GaAlIn₂Ti₂Hf₂ in Pmm2, no. 25 (m/n superlattice, m = 2, n = 2) was studied in r2SCAN meta-GGA, where its ΔH_f equals -0.36 eV atom⁻¹.
Ru₂Mn₂ScLuSi₂Ge₂ in C222, no. 21 (m/n superlattice, m = 1, n = 1) was studied in optPBE-vdW (remark: doubtful: it includes the strain energy of another functional's geometry), where its ΔH_f equals -0.55 eV atom⁻¹.
Within rev-vdW-DF2, Sn₂Au₃Ag₃ in Pmm2, no. 25 (m/n superlattice, m = 1, n = 1) (remark: doubtful: it includes the strain energy of another functional's geometry) is found to have a ΔH_f of -0.04 eV atom⁻¹.
Hf₂Ge in I4/mcm, no. 140 was studied in r2SCAN meta-GGA, where its ΔH_f equals -0.72 eV atom⁻¹.
Within DFT (PBEsol), MoBO₄ in I4̄, no. 82 is found to have a ΔH_f of -1.96 eV atom⁻¹.
BaSbO₃ in C2/m, no. 12 was studied in SevenNet-0 (machine-learned potential), where its ΔH_f equals -2.07 eV atom⁻¹.
Within PET-OMat-S (machine-learned potential), Y2FeAg in P4/mmm is found to have a ΔH_f of -0.11 eV atom⁻¹.
Within optB88-vdW, Zn₂HgSeTe₂ in C222, no. 21 (remark: doubtful: it includes the strain energy of another functional's geometry) is found to have a ΔH_f of -0.26 eV atom⁻¹.
CaBaSi₄ in P6/mmm, no. 191 (m/n superlattice, m = 1, n = 1) was studied in PET-OMAD-S (machine-learned potential), where its ΔH_f equals -0.40 eV atom⁻¹.
HfZrRh2Pd2Ag2 in Pmmm (1 + 1 superlattice) was studied in DFT (PBEsol), where its ΔH_f equals -0.61 eV atom⁻¹.
Within DFT-LDA, a sheet of CoSe is found to have a ΔH_f of -0.14 eV atom⁻¹.
PbInPt₁₀ in Pmmm, no. 47 was studied in DFT (PBEsol), where its ΔH_f equals -0.12 eV atom⁻¹.